DFT results

compound & system & functional & remark & result \\
\hline
the gas-phase dissociative ionization e⁻ + SiHFCl → SiHCl + F⁺ + 2 e⁻ & - & ωB97M-V//ωB97X-D3(BJ) & not checked against measurements & thermodynamic threshold energy at 0 K 22.40 eV \\
a-In-Ga-O (cation ratio In:Ga = 1:5) & O atom (bonded to 4 Ga at 1.89 to 2.10 Å), quenched structure 1, no defects & r²SCAN with semicore states & such values missed their lab check; a learned potential made the glass & NQCC C_Q for ¹⁷O -3.25 MHz \\
amorphous Al2O3 with 7.2 OH per nm² & surface O atom (bonded to H and 2 Al; donating an H bond to O; 2.5 Å below the adsorbate-free surface's top heavy atom) beside intact adsorbed TiF4, coverage 0.90 per nm² & PBEsol ΔSCF on r²SCAN+rVV10 geometries & its lab check passed, but had no case like this; one small patch, and a learned potential made the glass; the surface is metastable, as it has a lower form; partly dissociated, with a bond stretched by over 18%; a bond of the surface opens & BE(O 1s) relative to E_vac of the surface prior to adsorption (single-line experimental calibration) 538.04 eV; O 1s core-level shift with respect to the substrate line 1.99 eV \\
gas-phase reaction Si(CH3)3(OCH3) + Si(OH)(NH2)3 → Si(CH3)3(OSi(NH2)3) + CH3OH & second reactant: a molecular model of a silanol on nitride; surface modeled: silicon nitride & ωB97X-D3(BJ) & - & entropy of activation at 298 K with respect to the free reactants (singlet channel, 1 bar standard state) -205.5 J/(mol K); zero-point energy correction to the activation enthalpy from separated reactants (singlet pathway) 1.7 kJ mol⁻¹ \\